DFT results

Ge₂N₂O (space group Cmc2₁), uniaxially strained by +1.2% along [001] by HSE06@PBE -> calculated smallest direct gap 4.049 eV
GeSnO4 (space group Cmmm) by LDA (VWN) -> calculated smallest direct gap 0.885 eV
K₅AgS₃ (space group P-62m) by HSE06@PBE -> calculated smallest direct gap 2.146 eV
MoTe₄Br, freestanding sheet, εyy = +2%, other strain components zero, y in-plane and ⊥ shortest lattice vector by GGA-PBEsol -> calculated smallest direct gap 1.084 eV
AgAuHgSiS₄ (space group I-4) by PBEsol0 -> calculated smallest direct gap 1.595 eV
Hf₃ZrO₈ (space group P-4m2), (001) plane strained biaxially by -2.4% by PBE0@PBE -> calculated smallest direct gap 7.200 eV
hexagonal diamond elemental silicon by SCC-DFTB (tight binding) -> calculated smallest direct gap 1.256 eV; vs observed: Si (diamond, Fd-3m): smallest direct gap = 3.4 eV (approximate)
rock-salt magnesium monosulfide, (001) plane strained biaxially by +1.5% by HSE06@PBE -> calculated smallest direct gap 4.530 eV
SiGe (space group Cm), uniaxially strained by -0.8% along [010] by HSE06@PBE -> calculated smallest direct gap 1.373 eV
Ge₂PtS₃Se₃, freestanding sheet, in-plane εxx = εyy = +2% by HSE06@PBE -> calculated smallest direct gap 1.342 eV
8H-ZnS (space group P63mc), -0.5% biaxial strain in the (10-10) plane by GGA-PBE -> calculated smallest direct gap 2.050 eV; vs observed: unstrained ZnS (8H, P63mc): band gap = 3.83 eV
Mo2Te3S, sheet by GGA-PBEsol -> calculated smallest direct gap 1.214 eV